Formula, Space group, System, Method, Conduction band minimum below the vacuum level [eV]
Mg2ZnO3 (010), Immm, 8.6 Å thick, WC, 2.4